HISS predicts that Ru in an interstitial position in monoclinic HfO2 in P21/c (net spin 0 μB at charge 0 and 1 μB at charge -1, in a metastable form at charge 0) (remark: a lower electronic state was found; one charge is never the lowest (negative U); the host also self-traps holes; such values missed their lab check) has a photoluminescence linewidth at 0 K for recombination of a valence-band hole with the defect in charge state -1 of 0.50 eV.
HSE06 gives Au substituting for Si in 4H-CSi (on the hexagonal site of Si, net spin 1 μB at charge -2 and 0 μB at charge -3) (remark: such values missed their lab check) a photoluminescence linewidth at 0 K for recombination of a valence-band hole with the defect in charge state -3 of 0.34 eV.